Relaxed structures from a DFT study of N on O's site near the interface of SiO2 on the polar faces of 4H-SiC

They can include metastable forms and reference structures, such as a clean host or a free molecule. Learned potentials proposed many of the starting structures, and made any amorphous part.

A periodic cell (C182H16NO125Si240, charge +1), relaxed in HSE06:
564
Lattice="10.6704 11.089 0 -11.524 11.089 0 -0.8096 0.6209 25.9901" pbc="T T T"
C 4.058 4.63 0.509
C 3.633 15.723 0.517
C -7.928 7.623 0.638
C 3.167 7.622 0.639
C 0.971 5.298 0.733
C -4.942 6.861 0.715
C 6.153 6.86 0.714
C -2.826 9.031 0.707
C 8.271 9.029 0.711
C -3.561 12.134 0.741
C 7.537 12.132 0.743
C -6.59 12.72 0.656
C 4.506 12.723 0.659
C 0.543 16.388 0.736
C 1.887 2.377 0.774
C -1.081 3.048 0.802
C -1.912 6.065 0.815
C 0.182 8.287 0.816
C -5.79 9.815 0.79
C 5.305 9.815 0.792
C -8.78 10.557 0.772
C 2.318 10.558 0.773
C -0.672 11.201 0.78
C 10.424 11.199 0.778
C 1.46 13.469 0.774
C -1.511 14.139 0.804
C -4.493 14.977 0.791
C 6.606 14.976 0.789
C -2.341 17.154 0.819
C -0.246 19.375 0.818
Si 2.752 5.849 1.178
Si -7.897 13.984 1.239
Si 3.2 13.986 1.243
Si 2.325 16.94 1.18
Si -6.221 8.084 1.339
Si 4.874 8.084 1.341
Si -4.063 10.325 1.278
Si 7.033 10.324 1.281
Si -5.791 16.215 1.3
Si 5.31 16.216 1.302
Si 0.607 3.576 1.395
Si -2.359 4.316 1.397
Si -0.226 6.582 1.445
Si -3.243 7.32 1.353
Si 1.895 8.816 1.353
Si -1.117 9.498 1.383
Si -7.063 11.04 1.367
Si 4.034 11.042 1.37
Si -10.066 11.747 1.39
Si 1.033 11.749 1.391
Si -4.929 13.262 1.358
Si 6.17 13.261 1.359
Si 0.18 14.667 1.395
Si -2.788 15.406 1.401
Si -0.654 17.671 1.448
Si -3.673 18.408 1.357
Si 1.467 19.904 1.352
Si -1.545 20.585 1.385
Si -1.891 12.452 1.507
Si 9.206 12.45 1.508
C 2.751 5.838 3.132
C 2.322 16.928 3.132
C -3.221 7.315 3.237
C -6.221 8.068 3.222
C 4.877 8.068 3.226
C 1.906 8.801 3.241
C -4.063 10.309 3.197
C 7.033 10.307 3.2
C -7.063 11.031 3.248
C 4.035 11.032 3.249
C -4.931 13.236 3.246
C 6.167 13.235 3.244
C -7.904 13.983 3.17
C 3.193 13.983 3.17
C -5.798 16.196 3.204
C 5.301 16.196 3.201
C -3.65 18.404 3.242
C 1.476 19.889 3.24
C 0.62 3.604 3.273
C -2.361 4.352 3.269
C -0.22 6.567 3.297
C -1.098 9.517 3.265
C -10.056 11.752 3.27
C 1.042 11.753 3.27
C -1.923 12.473 3.342
C 9.175 12.472 3.342
C 0.191 14.694 3.273
C -2.79 15.442 3.275
C -0.651 17.656 3.301
C -1.527 20.605 3.268
Si 2.341 4.122 3.824
Si 4.447 6.337 3.827
Si -4.506 8.566 3.832
Si 6.591 8.567 3.841
Si -6.216 14.472 3.845
Si 4.882 14.471 3.845
Si 1.914 15.21 3.825
Si 4.02 17.424 3.823
Si 0.21 1.891 3.925
Si -0.652 4.839 3.895
Si -3.66 5.589 3.853
Si 1.498 7.067 3.854
Si -1.515 7.799 3.889
Si -7.493 9.301 3.864
Si 3.607 9.303 3.869
Si 0.619 10.021 3.882
Si -2.371 10.745 3.899
Si 8.724 10.746 3.903
Si -5.354 11.513 3.861
Si 5.744 11.513 3.865
Si -8.341 12.264 3.857
Si 2.758 12.264 3.86
Si -0.216 12.98 3.924
Si -3.227 13.717 3.893
Si 7.871 13.717 3.893
Si -1.08 15.928 3.897
Si -4.089 16.68 3.858
Si 1.068 18.155 3.855
Si -1.945 18.888 3.894
Si 0.189 21.11 3.883
C 2.343 4.121 5.737
C -3.656 5.588 5.744
C 4.453 6.338 5.734
C -4.509 8.557 5.732
C 6.59 8.559 5.742
C 4.885 14.463 5.745
C 1.915 15.207 5.737
C 4.024 17.424 5.727
C 0.2 1.892 5.799
C -0.654 4.843 5.773
C 1.496 7.067 5.751
C -1.512 7.801 5.771
C -7.493 9.296 5.759
C 3.609 9.298 5.764
C 0.623 10.023 5.776
C -2.373 10.748 5.781
C 8.722 10.749 5.783
C -5.356 11.499 5.757
C 5.743 11.499 5.757
C -8.342 12.257 5.762
C 2.757 12.256 5.763
C -0.225 12.98 5.799
C -3.229 13.714 5.777
C 7.869 13.714 5.772
C -6.213 14.464 5.751
C -1.083 15.931 5.777
C -4.084 16.679 5.753
C 1.063 18.154 5.751
C -1.943 18.889 5.777
C 0.192 21.112 5.778
Si 0.64 3.623 6.38
Si -2.37 4.353 6.369
Si 2.764 5.838 6.384
Si -0.214 6.572 6.368
Si -3.232 7.318 6.354
Si -6.214 8.057 6.362
Si 4.886 8.061 6.374
Si 1.91 8.792 6.388
Si -1.083 9.524 6.394
Si -4.081 10.266 6.382
Si 7.014 10.272 6.397
Si -7.065 11.017 6.378
Si 4.038 11.021 6.39
Si -10.046 11.752 6.401
Si 1.057 11.75 6.403
Si -1.941 12.478 6.378
Si 9.15 12.478 6.385
Si -4.94 13.22 6.368
Si 6.158 13.219 6.376
Si -7.916 13.978 6.381
Si 3.186 13.975 6.386
Si 0.213 14.711 6.382
Si -2.797 15.445 6.371
Si -5.797 16.197 6.36
Si 5.302 16.192 6.355
Si 2.334 16.925 6.38
Si -0.647 17.66 6.374
Si -3.661 18.41 6.369
Si 1.477 19.878 6.385
Si -1.517 20.615 6.4
C -2.364 4.349 8.247
C -0.208 6.575 8.244
C -3.234 7.322 8.228
C 5.299 16.193 8.238
C 0.647 3.622 8.26
C 2.763 5.834 8.285
C -6.212 8.053 8.257
C 4.888 8.057 8.273
C 1.91 8.791 8.279
C -1.082 9.53 8.278
C -4.082 10.265 8.279
C 7.014 10.273 8.289
C -7.068 11.007 8.28
C 4.036 11.016 8.287
C -10.047 11.755 8.293
C 1.053 11.753 8.293
C -1.941 12.475 8.256
C 9.15 12.474 8.257
C -4.944 13.208 8.272
C 6.154 13.208 8.258
C -7.915 13.972 8.287
C 3.186 13.968 8.284
C 0.215 14.71 8.262
C -2.794 15.438 8.256
C -5.8 16.196 8.251
C 2.331 16.922 8.278
C -0.645 17.661 8.252
C -3.663 18.411 8.25
C 1.476 19.875 8.275
C -1.516 20.618 8.284
Si -1.055 3.098 8.847
Si -1.931 6.104 8.815
Si 6.566 14.939 8.83
Si -4.528 14.957 8.815
Si -2.364 17.193 8.839
Si 1.055 5.34 8.91
Si -4.932 6.82 8.877
Si 3.19 7.561 8.919
Si 0.203 8.293 8.895
Si -2.792 9.028 8.886
Si -5.791 9.767 8.903
Si 5.309 9.78 8.922
Si -8.778 10.509 8.904
Si 2.335 10.517 8.914
Si -0.658 11.258 8.907
Si -3.632 11.982 8.873
Si 7.448 12.001 8.915
Si -6.667 12.726 8.897
Si 4.457 12.735 8.938
Si -9.619 13.484 8.929
Si 1.485 13.484 8.924
Si -1.483 14.191 8.854
Si -7.491 15.693 8.927
Si 3.607 15.689 8.913
Si 0.626 16.428 8.91
Si -5.361 17.915 8.902
Si 2.76 18.644 8.909
Si -0.235 19.381 8.897
Si -3.23 20.128 8.907
Si -1.094 22.348 8.907
C -1.036 3.085 10.707
C -1.93 6.109 10.661
C -1.476 14.178 10.719
C -4.548 14.934 10.697
C 6.56 14.929 10.678
C -2.372 17.181 10.696
C 1.058 5.335 10.818
C -4.929 6.819 10.773
C -7.906 7.558 10.814
C 3.194 7.562 10.823
C 0.198 8.289 10.783
C -2.792 9.026 10.775
C -5.79 9.767 10.806
C 5.31 9.779 10.824
C -8.781 10.509 10.79
C 2.328 10.521 10.801
C -11.765 11.266 10.798
C -0.674 11.274 10.8
C -3.634 11.982 10.819
C 7.454 12.005 10.823
C -9.608 13.492 10.84
C 1.481 13.493 10.828
C -7.483 15.688 10.842
C 3.612 15.691 10.818
C 0.623 16.424 10.817
C -5.361 17.899 10.805
C -0.242 19.372 10.783
C -3.232 20.122 10.801
C -6.67 12.717 10.87
C 4.455 12.735 10.865
Si -2.361 4.344 11.084
Si -4.937 13.209 11.109
Si -2.789 15.42 11.141
Si -5.324 5.081 11.379
Si -0.255 6.553 11.385
Si -3.211 7.28 11.372
Si 1.898 8.797 11.416
Si -1.077 9.535 11.384
Si -4.073 10.232 11.404
Si 7.019 10.276 11.441
Si -10.055 11.756 11.408
Si 1.048 11.76 11.407
Si 6.181 13.247 11.446
Si -5.769 16.175 11.439
Si 2.338 16.922 11.448
Si -0.687 17.641 11.396
Si -3.646 18.378 11.403
Si 1.458 19.87 11.407
Si -1.515 20.623 11.393
Si -1.508 1.42 11.452
Si 0.607 3.619 11.462
Si 2.763 5.843 11.462
Si -6.197 8.039 11.451
Si 4.899 8.06 11.467
Si -7.094 10.954 11.454
Si 4.023 10.997 11.479
Si -1.926 12.52 11.475
Si -7.93 13.997 11.535
Si 3.176 13.985 11.499
Si 0.183 14.706 11.458
C -2.352 4.327 12.806
C -2.837 15.368 12.871
C -1.078 9.552 13.247
C -5.277 5.073 13.256
C -0.283 6.523 13.277
C -3.188 7.248 13.264
C 1.878 8.798 13.288
C -4.054 10.23 13.279
C 7.019 10.281 13.328
C -10.041 11.758 13.262
C 1.051 11.765 13.261
C -5.708 16.15 13.33
C -0.721 17.612 13.289
C -3.626 18.349 13.295
C 1.434 19.867 13.277
C -1.511 20.64 13.26
C -1.507 1.448 13.424
C 0.571 3.626 13.419
C 2.787 5.858 13.364
C -6.175 8.04 13.394
C 4.918 8.066 13.398
C -7.105 10.937 13.366
C 4.022 10.986 13.399
C -1.943 12.54 13.44
C 6.199 13.265 13.373
C 0.135 14.713 13.404
C 2.356 16.941 13.35
C -7.935 14.001 13.499
C 3.156 14.009 13.462
Si -0.903 4.789 13.838
Si -3.456 5.42 13.78
Si -1.494 7.804 13.822
Si -5.376 11.379 13.844
Si -1.326 15.882 13.847
Si -3.879 16.524 13.839
Si -2.737 2.874 13.867
Si -6.541 6.282 13.911
Si 4.546 6.326 13.943
Si 1.416 7.074 13.882
Si -4.419 8.484 13.949
Si -10.487 10.038 13.88
Si 0.618 10.047 13.883
Si -2.357 10.771 13.91
Si 8.729 10.774 13.924
Si 0.986 18.145 13.888
Si -1.932 18.9 13.852
Si 0.231 1.87 13.99
Si 6.663 8.531 13.965
Si -7.564 9.175 14.009
Si 3.553 9.23 14.03
Si 5.743 11.524 13.969
Si -8.361 12.221 13.972
Si 2.735 12.236 13.963
Si -0.197 12.959 13.989
Si 4.926 14.499 13.955
Si 1.819 15.282 14.041
Si 2.244 4.206 14.071
C -4.897 13.235 14.144
Si -3.127 13.967 14.055
Si -6.225 14.546 14.145
C -2.376 4.403 15.123
C -2.714 15.554 15.188
H 1.233 7.149 15.322
N -5.244 12.225 15.269
H 0.829 18.224 15.335
O -1.538 7.936 15.447
O -6.295 6.163 15.536
O -10.443 10.21 15.522
O 0.656 10.227 15.527
O -2.353 10.521 15.529
O -1.988 19.039 15.48
O 0.449 1.664 15.645
O 4.761 6.316 15.576
O -4.07 8.56 15.571
O 6.992 8.573 15.592
O -7.799 8.951 15.62
O 3.314 9.001 15.648
O 8.739 10.521 15.551
O 5.635 11.569 15.583
O -8.555 12.066 15.595
O 2.517 12.119 15.589
O -0.004 12.762 15.645
O 5.101 14.723 15.58
O 2.02 4.524 15.686
O -6.199 14.895 15.745
O 1.555 15.589 15.651
Si -2.567 9.013 16.1
Si -3.037 20.105 16.127
H -2.397 4.448 16.208
Si -9.999 11.622 16.218
Si 1.09 11.647 16.22
H -2.681 15.646 16.27
Si 4.761 16.004 16.508
Si -6.417 16.22 16.631
Si -5.265 12.15 16.982
H -0.704 1.849 17.087
Si 2.317 5.258 17.117
O 2.314 6.872 17.062
Si -8.05 8.283 17.097
Si 3.042 8.322 17.111
Si 5.775 11.885 17.15
H -1.096 12.942 17.132
Si 1.979 16.239 17.085
O 2.057 17.852 17.072
O 7.015 12.897 17.338
O -5.102 10.571 17.415
O -4.026 13.09 17.374
O 3.45 15.65 17.379
O -7.712 15.936 17.543
O -4.839 5.302 17.645
O -2.221 9.004 17.649
O 4.447 12.618 17.736
O -6.59 12.731 17.735
O -5.287 16.552 17.727
O -2.782 20.079 17.693
O 4.5 8.213 17.793
O -6.598 8.342 17.775
O -9.882 11.502 17.815
O 1.189 11.547 17.822
O -1.082 1.633 17.945
O 6.019 10.448 17.865
O -9.098 9.089 18.027
O -1.479 12.722 17.989
O 2.088 9.193 18.078
O 1.391 4.697 18.314
O 1.085 15.722 18.326
Si -5.484 9.315 18.402
Si 8.168 13.302 18.397
Si -2.866 13.369 18.446
O -2.427 3.837 18.533
Si 5.534 9.111 18.642
O -2.734 14.981 18.593
O -2.202 6.556 18.701
O -4.305 8.295 18.83
O -2.564 17.666 18.789
Si -2.706 8.088 18.885
Si -9.622 10.328 18.93
Si 1.457 10.392 18.958
Si -3.156 19.164 18.966
O 6.755 8.138 19.052
Si 4.111 13.357 19.144
Si -7.013 13.472 19.119
Si -5.251 5.091 19.24
O -8.593 13.815 19.152
O 2.549 13.737 19.29
Si -5.656 16.284 19.328
O 5.032 14.629 19.431
O -6.111 14.746 19.44
Si -2.441 5.151 19.487
Si 1.823 3.796 19.611
Si -2.809 16.264 19.572
H -6.306 6.002 19.674
O 0.054 10.063 19.673
Si 1.453 14.854 19.66
O -0.34 21.157 19.698
O -6.03 9.944 19.764
O -3.331 12.626 19.806
O 7.761 12.578 19.786
H -6.662 17.201 19.851
O 4.802 9.59 19.983
O -3.918 5.318 20.13
O -8.526 10.643 20.097
O 0.485 3.078 20.171
O -2.101 8.678 20.246
O 2.481 10.745 20.182
O 0.087 14.178 20.2
O -4.294 16.399 20.195
O 4.536 12.293 20.271
O -6.698 12.466 20.33
O -2.525 19.818 20.282
O -1.341 4.938 20.643
Si -6.994 10.912 20.59
Si 4.038 10.819 20.673
O -1.732 16.037 20.745
O 2.409 4.709 20.844
Si -1.029 9.735 20.826
Si -1.431 20.852 20.85
O 2.017 15.8 20.878
Si -0.545 3.676 21.283
O -1.842 11.036 21.336
Si -2.835 12.316 21.306
Si 8.252 12.315 21.296
Si -0.931 14.755 21.333
O 9.295 11.074 21.359
O -1.595 2.553 21.74
O 1.06 6.743 21.765
O -1.969 13.611 21.763
O 0.63 17.825 21.774
O -0.279 9.028 22.075
O -6.523 10.712 22.128
O -0.685 20.129 22.091
Si 1.653 5.286 22.163
O 4.517 10.729 22.217
O -4.161 12.089 22.223
O 6.927 12.063 22.214
Si 1.247 16.381 22.187
O 0.401 4.273 22.475
O 0.023 15.341 22.523
Si 0.182 7.657 22.768
Si -0.239 18.75 22.776
Si -5.462 11.543 23.044
Si 5.631 11.556 23.069
O -1.124 6.795 23.226
O -1.551 17.896 23.234
O 2.545 5.508 23.496
O 2.131 16.641 23.516
O -6.318 12.636 23.841
O 4.81 12.68 23.86
O -2.259 4.461 24.131
O 1.131 7.94 24.056
O -2.685 15.553 24.129
O 0.711 19.034 24.062
O -7.409 14.786 24.236
O 3.66 14.794 24.236
O -1.333 2.028 24.334
O -6.008 5.989 24.337
O -7.16 8.18 24.288
O -4.417 8.243 24.307
O 3.927 8.176 24.287
O -4.931 10.642 24.263
O 6.168 10.657 24.288
O -1.764 13.121 24.343
O -6.444 17.08 24.328
O -4.855 19.339 24.304
O -8.697 10.125 24.355
O 2.389 10.118 24.355
O -2.386 10.38 24.359
O -11.096 11.236 24.355
O 0.001 11.247 24.355
O -8.909 12.678 24.388
O 2.203 12.668 24.384
O -2.814 21.463 24.36
Si -1.499 5.876 24.492
Si -1.93 16.971 24.495
Si -7.844 16.263 24.607
Si 3.257 16.274 24.621
Si -5.776 7.513 24.838
Si 5.314 7.513 24.836
Si -8.653 8.569 24.779
Si 2.435 8.564 24.779
Si -3.785 9.677 24.839
Si 7.309 9.678 24.845
Si -7.451 13.29 24.758
Si 3.649 13.3 24.765
Si -9.597 11.321 24.92
Si 1.501 11.321 24.921
Si -1.463 11.629 24.907
Si 9.634 11.624 24.904
Si -2.292 3.118 25.067
Si -2.725 14.213 25.068
O -0.092 5.663 25.313
O -0.524 16.759 25.316
O -2.534 6.763 25.376
O -4.078 13.234 25.357
O 7.032 13.225 25.36
O -2.972 17.851 25.379
H 0.995 3.007 25.67
H -0.644 8.862 25.712
H -6.629 10.448 25.687
H 4.467 10.446 25.69
H 0.568 14.098 25.67
H -5.272 15.586 25.687
H 5.828 15.584 25.685
H -1.074 19.948 25.714
